First-principles data

Task: estimate the GGA-PBEsol result for In substituting for Sn in Be2Sn2P3As (C2) (1 in 8).
Answer: ΔE$_{sub}$ 0.38 eV